Calculated properties

a parallel bilayer of CdI2-type ZnBr2 on ZrS2 in AbC AbC stacking (sites lettered from the bottom, anions in capitals, strained to a common lattice) was studied in rev-vdW-DF2 with spin-orbit coupling (remark: not checked against measurements), where its valence band maximum relative to the vacuum above (at Γ) equals -6.519 eV, its share of the valence band maximum on layer 1 from the bottom equals 99 %, its share of the valence band maximum on layer 2 from the bottom equals 1 %, its conduction band minimum relative to the vacuum above (at M) equals -5.360 eV, its share of the conduction band minimum on layer 1 from the bottom equals 99 % and its share of the conduction band minimum on layer 2 from the bottom equals 1 %.
Rhenium substituting for antimony (Re_Sb) in stibnite Sb₂S₃ (Pnma, orthorhombic) (Wyckoff position 4c, coordinated by 6 S at an average distance of 2.84 Å) was studied in HSE (remark: this charge state isn't settled), where its distance from the Re atom to its nearest neighbour, S (charge 0) equals 2.37 Å, its displacement of the Re atom from the lattice site (charge 0) equals 0.11 Å, its distance from the Re atom to its nearest neighbour, S (charge -1) equals 2.36 Å, its displacement of the Re atom from the lattice site (charge -1) equals 0.12 Å, its distance from the Re atom to its nearest neighbour, S (charge -2) equals 2.37 Å and its displacement of the Re atom from the lattice site (charge -2) equals 0.11 Å.